Computed values

Q: What does r²SCAN give for the CeRh2P2(112) surface in P4/nmm, no. 129 (Rh termination above P)?
A: The outer atoms move out from slab middle (Rh) is -0.65 Å.

Task: estimate the r²SCAN result for the beta-ZrSi(111) surface in Cmcm, no. 63 (Si termination above Zr).
Answer: outer atoms move out from slab middle (Si) 0.07 Å

Task: estimate the r²SCAN result for the Ca2RhNbO6(010) surface in P21/c, no. 14 (2 O termination above Ca).
Answer: outer atoms move out from slab middle (O) -0.19 Å

Task: estimate the r2SCAN+rVV10 result for the Ba3Cd2As4(010) surface in C2/m, no. 12 (Ba3Cd2As4 termination above Ba3Cd2As4).
Answer: outer atoms move out from slab middle (Cd) -0.02 Å

Q: What does r2SCAN+U give for the cubic K2MnF6(111) surface (K termination above 3 F)?
A: The outer atoms move out from slab middle (K) is -0.14 Å.

Q: What does r²SCAN give for the (100) surface of parawollastonite (CaSiO3) in P21/c (ending in O over Si, 2 O and O)?
A: The outer atoms move out from slab middle (O) is -0.62 Å.

Task: estimate the r²SCAN result for the YIrF7(100) surface in P21/c, no. 14 (F termination above F).
Answer: outer atoms move out from slab middle (F) 0.06 Å

Task: estimate the r²SCAN result for the VP2(20-1) surface in C2/m, no. 12 (P termination above P and V).
Answer: outer atoms move out from slab middle (P) -0.06 Å

Q: What does r2SCAN+rVV10 give for the Y4N2Te3(001) surface in P21/c, no. 14 (Te termination above 2 Te)?
A: The outer atoms move out from slab middle (Te) is 0.71 Å.

Q: What does r²SCAN give for the BaY2Si2O7F2(010) surface in P-1, no. 2 (F termination above O)?
A: The outer atoms move out from slab middle (F) is -0.11 Å.

Task: estimate the r²SCAN result for the (01-12) surface of Ti5Al2C3 in R-3m (ending in half a plane of TiC over Al).
Answer: outer atoms move out from slab middle (Ti) -0.14 Å and outer atoms move out from slab middle (C) -0.27 Å

Task: estimate the r²SCAN result for the La2NiAgZn(100) surface in P21/m, no. 11 (Zn termination above Ag).
Answer: outer atoms move out from slab middle (Zn) -0.31 Å